reconstructed OH-terminated amorphous Al2O3 surface after OH-to-Cl exchange at 5.4 nm⁻², recoil ejection of AlCl from the surface, kick along the outward normal to the group fragment of 1 Al and 1 Cl as a whole with ligands that it shared with its neighbours, which has 3 Al-O and 1 Cl-Al bonds to the surface and whose Al lies 3.80 Å below the highest atom, 1.11 nm² cell at 0 K by r²SCAN molecular dynamics (remark: not checked against measurements; a learned potential made the glass) -> outward kinetic energy left to the fragment of 1 Al and 1 Cl once it has escaped (estimated after a recoil of 28.84 eV) 7.74 eV, outward kinetic energy left to the fragment of 1 Al and 1 Cl once it has escaped (estimated after a recoil of 30.46 eV) 10.83 eV, outward kinetic energy left to the fragment of 1 Al and 1 Cl once it has escaped (estimated after a recoil of 33.99 eV) 15.87 eV, outward kinetic energy left to the fragment of 1 Al and 1 Cl once it has escaped (estimated after a recoil of 42.32 eV) 25.99 eV